Simulation summary

compound	case	functional	remark	result	observed
MnCl2(10-14) facet	reaction Mn(TMEDA)* + 2 Cl* → Mn vacancy + MnCl2(TMEDA)(g) (TMEDA = tetramethylethylenediamine) at a top Mn atom (originally bonded to 5 Cl), 1.58 nm² cell	rev-vdW-DF2//r2SCAN+rVV10	not checked against measurements	energy to desorb the etch product 1.88 eV	-
CH3CH2CH2CH2* dissociation to CH3CH2CH2CH* + H* at the (111) surface of nickel	-	RPBE//rev-vdW-DF2	-	activation barrier relative to the adsorbed reactant 0.43 eV	-
S at the Σ5 (001) twist grain boundary in fcc Rh	substituting for Rh, 2.77 solute atoms per nm²	LAK + Landauer transport	the same calculation in r2SCAN missed its lab check on pure metals' clean boundaries; the solute changed the boundary's structure; may not be converged	segregation-induced change in GB specific resistance 0.169 fΩ m²; specific resistance 0.544 fΩ m²; mean reflection coefficient for electrons 56.6 %; area-normalized Landauer conductance 1.041 ×10¹⁵ S/m²	-
amorphous Si2N2O	reaction Si-N + NH3 → Si-NH2 + H-N of one molecule with one Si-N bond, lowest found in a search over such bonds	r2SCAN+rVV10	barely checked against measurements; a learned potential made the glass; probably about 0.2 eV too low, to judge by coupled cluster on molecules	E_TS (vs. free gas + empty glass) 0.04 eV	-
amorphous HfO2 surface with an OH density of 6.7 nm⁻²	reaction O-[C3H9Si]* + Hf(NMe2)4 → O-Hf(NMe2)3* + [C3H9Si]NMe2 (Hf(NMe2)4 = tetrakis(dimethylamido)hafnium) at a full inhibitor layer of methoxytrimethylsilane (bound by SiMe3(OMe) + H* → SiC3H9* + CH4O; 2.5 per nm²), 1.19 nm² cell	r2SCAN+rVV10	an unconfirmed saddle; one patch of a glass that a learned potential made; other bonds change too	r‡(Si–N) for the reacting atoms 2.38 Å; r‡(Hf–O) for the reacting atoms 2.24 Å; r‡(Si–O) for the reacting atoms 1.80 Å; r‡(Hf–N) for the reacting atoms 2.10 Å	-
diamond cubic elemental silicon	interstitial Ti	r2SCAN with HSE06 band edges	a lower state may be missing; less sure for a partly filled d or f shell	charge-state transition level (+/0) referenced to the VBM 0.91 eV; charge-state transition level (+/0) under the CBM 0.23 eV	Si (Fd-3m): defect level above the valence band 0.89 eV (for Ti, donor (0/+), interstitial), defect level below the conduction band 0.27 eV (for Ti, 298 K, donor, interstitial)
adsorbed AlCl on the (0001) surface of cobalt	0.85 nm² cell	rev-vdW-DF2	at best metastable in rev-vdW-DF2; a forced packing, past saturation	Φ at 12.9 adsorbates per nm² 5.40 eV	-
H interstitial in an amorphous SiO2 stack sandwiched between TiN(001) electrodes, with 1.7 more O atoms per nm²	2.0 Å from the electrode's outer plane at interface 1, 8.6×10¹³ per cm²	LAK	one site in one model; only its sign was checked against measurements	change in electron barrier height, ΔΦ_B,n (positive = higher EWF) 0.26 eV	-